Task: estimate the GGA-PBE result for ZrTiH₂ (Pmmm, #47).
Answer: density of states within about 0.4 eV of the Fermi level 0.629 states/eV per atom